First-principles data

According to DFT (r2SCAN), hcp-Ru STGB (20-21)[1-210] with Cr solute (substituting on the most open Ru site, one solute atom per 0.72 nm²) (remark: this method missed its lab check) has a segregation energy from a substitutional site in bulk Ru (negative if bound) of -0.16 eV.